Calculated properties

ZrS3 (P21/m) (-1% biaxial strain in the (001) plane) was studied in r2SCAN+D3(BJ), where its volume equals 20.5 Å³/atom.